Q: What does rev-vdW-DF2 give for a 2D slab of Hf₄TiSnS₁₂ in P1̄ (1L)?
A: The energy of formation is -1.4 eV per atom.

Q: What does DFT-r2SCAN give for Cs₃Mg₃BrCl₈ in Cm?
A: The energy of formation is -2.2 eV per atom.

Task: estimate the PBE+D4 result for Mg4ZnCd3Te8 in R3m.
Answer: energy of formation -0.6 eV per atom

Task: estimate the SevenNet-l3i5 (machine-learned potential) result for InGaAl₂O₆ in R3.
Answer: energy of formation -2.3 eV per atom